Crystal	Symmetry	System	Method	Remark	Thermoelectric power at 600 K and a carrier density of 1e+18 cm⁻³ [μV/K]	Thermoelectric power at 600 K and a carrier density of 1e+19 cm⁻³ [μV/K]	Thermoelectric power at 600 K and a carrier density of 1e+20 cm⁻³ [μV/K]	Thermoelectric power at 600 K and a carrier density of 1e+21 cm⁻³ [μV/K]
B7 Mg1	#74	holes	r2SCAN + SOC	-	700	502	306	124
Cd1 Cu2 Ge1 S3 Te1	#8	holes	r2SCAN + SOC	The undoped crystal's own electrons and holes change the coefficient by 10 μV/K or more up to 10¹⁸ per cm³ at 600 K and up to 10¹⁹ at 900 K, and the second set's often at heavier doping and lower temperature too. Those values, of which some even have their sign reversed, hang on the gap, and on giving electrons and holes the same relaxation time. r2SCAN usually makes a gap too narrow. HSE06 gives these bands a gap of 1.17 eV	438	480	294	133